Task: estimate the r2SCAN+rVV10 result for the etch step (*O)3Si(CH3) + HF(g) + NH3(g) → (*O)2SiF(CH3) + *OH + NH3(g) (HF breaking the Si-O back bond, with NH3 as the proton's relay) on a-SiO2 surface at a coverage of 4.1 Si-CH3 nm⁻² (at the Si that starts bonded to O at 1.61, O at 1.64, O at 1.66 and C at 1.84 Å, whose 1.66 Å bond breaks, 1.45 nm² cell) (remark: may include the release of crowding strain; one patch of a glass that a learned potential made; one site of one small amorphous model).
Answer: final-state length of the newly formed Si–F bond 1.59 Å and final-state length of the newly formed O–H bond 0.96 Å

Task: estimate the LAK + Boltzmann transport with a constant mean free path result for La3Sn7 (Cmmm, No. 65) (r2SCAN structure, axes a < c < b) (remark: the same calculation in r2SCAN missed its lab check).
Answer: Hall carrier concentration nH at 295 K (from the magnitude of the mean RH) 3.91 ×10²² cm⁻³ and carrier Hall mobility normalised to a mean free path of 1 nm at 295 K 0.673 cm² V⁻¹ s⁻¹